Computed values

- tetragonal Zn3Au4Sc (P4/mmm), neutral V_Zn center (site 3 of 3), 32-atom cell: HISS average DOS within approximately ±0.4 eV of the Fermi level 0.294 states/eV per atom